We ran r²SCAN on orthorhombic Ni₂CuSn in Pmmn and found that its N(E_F) including spin-orbit coupling is 0.51 per eV per atom. We ran r²SCAN on tetragonal Rb₂KMg₂F₇ in I4/mmm and found that its conduction-band effective mass is 0.60 mₑ. We ran r2SCAN+rVV10 shifted to the HSE06 gap on monoclinic TlBeGaBr₄ in P2₁/m and found that its direct absorption onset at α = 1 μm⁻¹ is 3.96 eV, its calculated onset–gap separation (E_onset − E_gap) is 0.28 eV, its direct absorption onset at α = 10 μm⁻¹ is 4.35 eV, its α at 589 nm (direct transitions only) is 0.00 per μm and its maximum theoretical PV efficiency for a 0.5-micrometer-thick absorber (direct absorption only) is 0.1 %. When monoclinic Hf₄AsTe₅ in C2/m is calculated with r2SCAN+rVV10, the formation enthalpy is -1.0 eV per atom. When trigonal Cs₂SnSb₂S₆ in P-3 is calculated with r2SCAN + SOC, the SOC-induced valence-band spin splitting is 0.00 meV, the spin-splitting parameter α of the valence band is 0.00 eV Å, the energy separation of the spin-split conduction bands is 0.00 meV and the spin-splitting parameter α of the conduction band is 0.00 eV Å. When Rb2CoTiS4 in Fddd is calculated with r2SCAN+rVV10, the energy above the ground-state hull is 0.0 meV/atom, the cohesive energy is 4.32 eV per atom and the density is 3.09 g/cc. We ran r2SCAN+U on Cs3WF8 in I-42m and found that its average QTAIM charge of Cs is 0.93 e, its average QTAIM charge of W is 3.17 e and its average QTAIM charge of F is -0.75 e. We ran r²SCAN on hexagonal LaY₂Mg₆ in P6/mmm and found that its volume is 27 Å^3/atom.